Computed values

| compound | system | method | remark | base-10 log of the elementary-step rate constant, in s⁻¹, from the adsorbed initial state at 300 °C | base-10 log of the elementary-step rate constant, in s⁻¹, from the adsorbed initial state at 400 °C |
|---|---|---|---|---|---|
| hydroxylated α-cristobalite SiO<sub>2</sub>(101) (single silanols, 4.9 OH/nm²) | reaction O-SiH2I* + H2O2 → O-SiHI(OH)* + H2O (oxidant's insertion; following O-H* + SiH2I2 → O-SiH2I* + HI; the grafted Si is bonded to one O of the surface), 1.63 nm² surface cell | transition-state theory on HSE06-D3(BJ)//r²SCAN+rVV10 | not checked against measurements; a lower path may exist; other bonds change too | 3.6 | 4.8 |